crystal	symmetry	system	method	remark	result
(112̄0) Zr₄AuGaN₂ surface	P6̄m2	6.5 Å film	HSE	-	calculated bandgap 0.00 eV
V₂MoFe	P4/mmm	Cu atom occupying a Fe lattice site, 1 in 8	r²SCAN	-	length of lattice vector a 4.173 Å; c 2.986 Å; average bond length at the dopant site (8 nearest neighbors) 2.602 Å; relative change in volume per atom 0.533 %
MoP2	Cmc21	Br substituting for P (4-fold site), 1 in 24	r²SCAN	-	mean density of states in a window of roughly ±0.4 eV centred on E_F 0.202 states/eV per atom
SrAg₅Se₄	Immm	neutral missing Ag atom (4-fold site), 30-atom cell	GGA-PBEsol	-	average displacement of first-nearest-neighbor atoms away from the defect site 0.046 Å; maximum atomic displacement in the host lattice 0.070 Å
ZrPtCuAl	F-43m	(110) surface, 6.7 Å film	GGA-PBEsol	-	γ_surf 1.76 J/m^2
Y₂Co₃AlGe₄	P4̄m2	In atom occupying an Al lattice site, 1 in 4	optB88-vdW	-	mean density of states in a window of roughly ±0.4 eV centred on E_F 0.677 states/eV per atom; spin polarization near E_F -10.89 %; largest single-site spin moment (m_max) 0.422 μB
InGa₃TeSe₃	Cm	-	rVV10	-	min. optical phonon freq. at Γ (imag. as negative) 42.18 1/cm
Sc₅Pt₄Zn	P4/mmm	-	optB88-vdW	-	calculated bandgap 0.00 eV
Ba₈SrPt₄	P1̄	neutral interstitial C, 26-atom cell	r²SCAN	-	maximum atomic displacement in the host lattice 0.521 Å
RuNiGe4	I4/mcm	-	HSE	-	mean density of states in a window of roughly ±0.4 eV centred on E_F 0.302 states/eV per atom
NiAu4Cu2	I4/mmm	Cd substituting for Au, 6.25% Cd	HSE	-	mean density of states in a window of roughly ±0.4 eV centred on E_F 0.295 states/eV per atom
(101) ScCr₂Ga₄ surface	I4/mmm	3.9 Å film	SOGGA	-	vacuum work function 4.54 eV
(010) Ti₅CrN₆ surface	C2/m	8.9 Å film	HSE	not the ground state	magnetization M 0.13 μB/atom
HfCo₄Ge₆	I4̄2m	-	GGA-PBEsol	-	average volume per atom 14.5 Å^3/atom
BeCu₂I₄	I4̄2m	neutral native Be interstitial, 35-atom cell	B3LYP	-	calculated largest eigenvalue gap in the neighborhood of the Fermi level 3.606 eV; calculated occupied-unoccupied gap 3.606 eV
Ca₃Pt₄Ga₂	C2/m	-	SevenNet-l3i5 (machine-learned potential)	-	formation energy per atom -0.91 eV atom⁻¹
SbIn₃S₆	P2₁/m	-	GW (G₀W₀@r2SCAN)	doubtful: the step to a band edge, which was taken from another method's bands, may not hold here	calculated bandgap 2.38 eV
zincblende SnC	-	neutral missing Sn atom, 32-atom cell	r²SCAN	-	average displacement of first-nearest-neighbor atoms away from the defect site 0.254 Å; maximum atomic displacement in the host lattice 0.254 Å
BaMgS₂O₈	R3̄	Se atom occupying a S lattice site, 1 in 8	DFT-LDA	doubtful: it includes the strain energy of another functional's geometry	substitution energy E_sub 3.89 eV
face-centered cubic Ir	-	substitutional Ta, 1 in 27	r²SCAN	-	length of lattice vector a 3.853 Å; average bond length at the dopant site (12 nearest neighbors) 2.703 Å; relative change in volume per atom 0.723 %
Hg₄Zn₂Se₃Te₃	Pm	Bi atom occupying a Te lattice site (next to 4 Hg), 1 in 6	HSE	doubtful	total spin moment m_s of the cell 0.250 μB; largest single-site spin moment (m_max) 0.075 μB
(112̄0) CoAgAl₂ surface	P3̄m1	8.5 Å film	HSE	doubtful: it includes the strain energy of another functional's geometry	γ_surf 1.33 J/m^2
(010) K₂AuAgO₄ surface	Amm2	4.3 Å film	HSEsol	-	calculated direct gap E_g,dir 3.059 eV
(010) K₂BC₃N₃ surface	Fdd2	13.3 Å film	DFT-LDA	doubtful: it includes the strain energy of another functional's geometry	γ_surf 0.26 J/m^2
Ta2CoAl3	P63/mmc	neutral O interstitial, 36-atom cell	r²SCAN	-	maximum atomic displacement in the host lattice 0.317 Å
Ba2Sr2Ca3	P-1	-	SOGGA	-	mean density of states in a window of roughly ±0.2 eV centred on E_F 1.317 states/eV per atom
VMo₂	Cmcm	-	r2SCAN+SOC	-	average volume per atom 14.8 Å^3/atom
(010) BaAuBiSe₃ surface	P2₁/m	6.4 Å film	WC	doubtful: it includes the strain energy of another functional's geometry	γ_surf 0.57 J/m^2
InCr₃VTe₈	R3m	-	r2SCAN+rVV10	-	mean density of states in a window of roughly ±0.4 eV centred on E_F 0.314 states/eV per atom; spin polarization near E_F 74.52 %; largest single-site spin moment (m_max) 3.255 μB
ZrVO4	P2/c	neutral H interstitial, 24-atom cell	r2SCAN+D3(BJ)-ATM	-	total spin moment m_s of the cell 5 μB; largest single-site spin moment (m_max) 1.440 μB
Y₃MnAl₃Ge₂	P6̄2m	neutral missing Y atom, 27-atom cell	GGA-PBEsol	not the ground state; doubtful	total spin moment m_s of the cell 6.527 μB
Cd₂HgZn₂S₅	Cm	neutral missing Zn atom (site 2 of 2), 30-atom cell	HISS	doubtful	total spin moment m_s of the cell 2 μB; largest single-site spin moment (m_max) 0.494 μB